Calculated properties

Q: What does RPBE on rescaled rev-vdW-DF2 geometries give for a single Zn_Ir defect on a site 4.6 Å under the stepped (211) surface of Ir (remark: the same calculation in rev-vdW-DF2 missed its lab check on pure metals)?
A: The substitution energy (Zn taken from solid Zn, Ir returned to solid Ir) is 0.10 eV.

Q: What does B2GP-PLYP-D3(BJ)//ωB97X-D3(BJ) give for the electron-attachment-induced cleavage of vapor-phase CF3CH2OH into neutral CF2CH2OH and the atomic fluorine anion (parent molecule: 2,2,2-trifluoroethanol) (remark: not checked against measurements)?
A: The thermochemical threshold energy at 0 K is 1.96 eV.

Task: estimate the ωB97M-V//ωB97X-D3(BJ) result for the gas-phase dissociative ionization e⁻ + toluene → C7H7 (SMILES Cc1[c]cccc1) + H⁺ + 2 e⁻.
Answer: thermochemical threshold energy at 0 K 18.27 eV

Task: estimate the RPBE-D3//r²SCAN+rVV10 result for atomic F adsorbed on fluorinated monoclinic ZrO2(-111), with 18.0 F per nm² (θ = 0.75 nm⁻²) (remark: not checked against measurements; the surface is metastable, as it has a lower form; a bond of the surface opens).
Answer: adsorption energy (negative if bound) -2.50 eV and adsorption energy (against half a free F2 molecule) -1.52 eV

Q: What does PBEsol ΔSCF on HSE06 geometries give for an O atom (bonded to 1 Si at 1.61 Å and 1 Al at 1.74 Å with an angle of 132°; 5.3 Å from the defect's centre; 0.5 Å into the amorphous Al2O3 from the interface) at an O vacancy (charge 0; 0.6 Å into the amorphous Al2O3 from the interface) in a stack of amorphous Al2O3 on amorphous SiO2 (remark: atoms' shifts narrowly missed their lab check; one small model of the interface)?
A: The core-level O 1s binding-energy shift (relative to the same atom without the defect) is 0.00 eV, the initial-state part of the O 1s shift (relative to the same atom without the defect) is 0.00 eV and the final-state (screening) part of the O 1s shift (relative to the same atom without the defect) is 0.00 eV.

Task: estimate the LAK ΔSCF on r²SCAN geometries result for an O atom (of a hydroxyl; neighbours Ga at 1.92 Å (which has 5 O), In at 2.21 Å (6 O), In at 2.52 Å (6 O); H at 0.969 Å; 0.97 Å from the defect) at interstitial H (charge +1; as a hydroxyl; nearest metals Ga at 2.4 Å, In at 2.6 Å, Ga at 2.9 Å, In at 3.0 Å and In at 3.2 Å) in amorphous In-Ga mixed oxide with a molar In-to-Ga ratio of 1:1 (remark: a learned potential made the glass; without the cell's charged background, about 0.2 eV higher per unit of positive charge).
Answer: core-level O 1s binding-energy shift (relative to its element's mean in the defect-free film) 2.25 eV

Q: What does rev-vdW-DF2 on r²SCAN+rVV10 geometries give for the reaction B-O + HF → B-F + H-O of one molecule with one B-O bond in borosilicate glass (Si30B8O72 model, Si:B = 15:4) (one scissile bond (1.37 Å, chosen for a low TS), attacked B center bound to 3 O, leaving-group O to 1 B and 1 Si at 124° to the scissile bond) (remark: the same calculation in r2SCAN+rVV10 missed its lab check on reaction energies; the glass is a bond-switching model)?
A: The reaction energy (from the free gas and the empty glass, negative if favourable) is -0.61 eV.

Q: What does RPBE//rev-vdW-DF2 give for decomposition of adsorbed CH3OH to adsorbed CH3 and adsorbed OH on Al/Ni-terminated NiAl(110) (remark: not checked against measurements)?
A: The reaction energy (each species adsorbed separately) is -0.08 eV.

Q: What does PBEsol with a finer k-mesh on r²SCAN+rVV10 geometries give for an MFM capacitor at V = 0 (film: Pca21 Hf0.5Zr0.5O2 (001), both electrodes: Mo (110)) (film: ordered alloy of 8 cation planes, biaxial strain: -1%, electrodes: bcc Mo strained to the film, interfaces: abrupt, single domain, P reference: cubic fluorite) (remark: the same calculation in HSE06 missed its lab check)?
A: The electron barrier (interface that the polarization points away from) is 1.64 eV, the electron barrier (interface that the polarization points toward) is 1.66 eV, the hole barrier (interface that the polarization points away from) is 2.42 eV and the hole barrier (interface that the polarization points toward) is 2.39 eV.

Task: estimate the a collision-limit estimate on ωB97M(2)//PBE0-D3(BJ) result for the gas-phase reaction Pd(PMe3)3 → Pd(PMe3)2 + PMe3 (remark: not checked against measurements).
Answer: log10 of an upper bound on the high-pressure rate constant in s⁻¹ (200 °C) 8.0, log10 of an upper bound on the high-pressure rate constant in s⁻¹ (300 °C) 9.7 and log10 of an upper bound on the high-pressure rate constant in s⁻¹ (400 °C) 11.0

Task: estimate the HSE06 ΔSCF result for an N atom (bonded to 1 Al at 1.83 Å and 3 Ga at 1.94 to 1.96 Å; 1.1 Å into the Al0.25Ga0.75N from the interface at the N face (000-1) of Al0.25Ga0.75N) in a stack of Al2O3-covered Al0.25Ga0.75N(0001) (remark: atoms' shifts narrowly missed their lab check; one small model of the interface; the glass has partly ordered).
Answer: core-level N 1s binding-energy shift (relative to the mean line inside the Al0.25Ga0.75N) 0.00 eV

Task: estimate the ωB97M-V/C-PCM//B3LYP-D4 with no outer waters result for the aqueous complexation of [Bi(H2O)8]³⁺ with the dianion C4H4O6²⁻ yielding [Bi(C4H4O6)(H2O)5]⁺ plus 3 H2O (ligand, in any protonation state: L-tartrate) (remark: the same calculation in ωB97M-V/SMD missed its lab check).
Answer: log10 of the binding constant at 25 °C 28.9

Task: estimate the r²SCAN + T-matrix and Boltzmann transport result for the Na_{In} defect in bixbyite In2O3 (In(C2) site, charge q = 0, n_def = 1e20 cm⁻³) (remark: this method missed its lab check).
Answer: lattice thermal conductivity at 300 K (with only the defect's mass change) 12.9 W/(m K) and lattice thermal conductivity at 300 K (with only the defect's force-constant change) 10.4 W/(m K)

Q: What does rev-vdW-DF2 give for SiHCl2* dissociation to SiCl2* + H* at the (111) surface of rhodium (remark: the saddle is mainly another motion than the bond's breaking)?
A: The Si-H distance in the transition state (breaking bond) is 1.50 Å, the magnitude of the transition state's imaginary frequency (rigid slab) is 99 cm-1, the net Bader charge on the adsorbate in the transition state is 0.14 e and the zero-point correction to the forward barrier is -0.02 eV.

Task: estimate the rev-vdW-DF2 result for NH3 on EtCp-precovered Ru(0001) (1.3 EtCp/nm²) (supercell area of 1.59 nm²).
Answer: shortest bond from adsorbate N to surface Ru 2.20 Å and N-H bond length within the adsorbate 1.02 Å

Task: estimate the a collision-limit estimate on ωB97M(2)//PBE0-D3(BJ) result for the gas-phase reaction Mo(C2Me2)(CO)5 → Mo(CO)5 + butyne (C2Me2: 2-butyne, butyne: 2-butyne) (remark: not checked against measurements).
Answer: log10 of an upper bound on the high-pressure rate constant in s⁻¹ (200 °C) 5.3, log10 of an upper bound on the high-pressure rate constant in s⁻¹ (300 °C) 7.5 and log10 of an upper bound on the high-pressure rate constant in s⁻¹ (400 °C) 9.1

Q: What does B3LYP-D4/C-PCM give for the third transition state in the aqueous cleavage of the Ge-H bond of Ge(SiH3)F2-H (a cluster model of SiGe) by HF2⁻ (3 further explicit waters, etchant at 1 mol/L, associative path; at this point: Ge-H breaks and H transfer)?
A: The Ge-H distance (bond to the leaving group) is 1.805 Å and the magnitude of the imaginary frequency is 688 cm-1.

Task: estimate the r²SCAN result for Si (space group No. 227) (stretched along [210], otherwise unconstrained).
Answer: strain energy (at 15% tensile strain) 189.7 meV/atom, strain energy (at 17.5% tensile strain) 247.7 meV/atom, strain energy (at 20% tensile strain) 308.5 meV/atom, strain energy (at 22.5% tensile strain) 369.6 meV/atom and strain energy (at 25% tensile strain) 429.6 meV/atom

Q: What does r²SCAN+rVV10 give for tetragonal (P42/nmc) Hf0.5Zr0.5O2:Ba with Ba at a cation-site fraction of 3.12% and compensating V_O at an O-site fraction of 1.56% (coherent with the (111) plane of the polar phase at 0% biaxial strain, in its own most stable orientation, one SQS supercell (Zr16Hf15BaO63)) (remark: the tetragonal cell is distorted, and is tetragonal only on average)?
A: The effective coordination number of O is 3.4 and the mean bond length of O is 2.150 Å.

Q: What does HSE06 ΔSCF on r²SCAN+rVV10 geometries give for a C atom (bonded to 3 H and In; C-In 2.16 Å) of intact adsorbed (3-dimethylaminopropyl)dimethylindium on bare a-InGaZnO4 (θ = 0.86 nm⁻²) (remark: not checked against measurements; one small patch, and a learned potential made the glass; partly dissociated, with a bond stretched by over 18%; at best metastable, as a reacted form is lower)?
A: The core-level C 1s binding-energy shift (relative to C bonded to 3 H and In in gaseous InMe2(dmp)) is 1.41 eV.

Q: What does LAK give for HfNiGe (space group Pnma) (r2SCAN structure, axes b < a < c)?
A: The ballistic conductance per area (across the (111) plane) is 0.0667 ×10¹⁵ S/m².

Q: What does r²SCAN+rVV10 give for initially bare Mo(100), after adsorbing 2.5 S per nm² (0.79 nm² cell) (remark: r2SCAN+rVV10's magnetism here may be an artefact; this method missed its lab check on level shifts)?
A: The work function is 4.06 eV and the change in work function from the unmodified surface is -0.09 eV.

Q: What does HSE06-D3(BJ)//r²SCAN+rVV10 give for the reaction RuO4 → RuO4* (with its Ru=O added across a bond of the surface's Si, which opens) on amorphous Si3N4 with 4.3 F and 4.3 NH per nm² (1.16 nm² cell) (remark: not checked against measurements; its edge-sharing tetrahedra may be unusually reactive; one patch of a glass that a learned potential made; the slab has a lower form)?
A: The reaction energy (from the separated reactants to the adsorbed products, with the surface annealed) is -0.18 eV.

Task: estimate the dielectric-dependent range-separated hybrid r²SCAN result for Au on S's site in free-standing monolayer 1T-SnS2 (remark: such values missed their lab check).
Answer: transition level above valence band (+1/0) 2.53 eV, transition level below conduction band (+1/0) 1.06 eV and transition level relative to the vacuum level (+1/0) -5.50 eV